Simulation summary

double perovskite Ca2FeSbO6 / DD-RSH-CAM (remark: not the ground state) / calculated max. energy gap near EF: 5.545 eV / calculated gap between the highest occupied and lowest unoccupied levels: 5.545 eV / largest local spin magnetic moment μ_spin: 4.406 μB
SrBiAsO5 [P-1, no. 2], neutral missing Sr atom, 32-atom cell / HSE / avg. 1NN radial relaxation around the defect (+ outward, − inward): 0.173 Å / greatest distance moved by any host atom: 0.535 Å
Ti4CuBi2(1 0 1) surface [I4/mcm, no. 140], 4.4 Å film / GGA-PBEsol / workfunction: 4.21 eV
2H-WTe2, Ce substitutional on W, 1 in 8 / r2SCAN+rVV10 / energy of substitution: -0.98 eV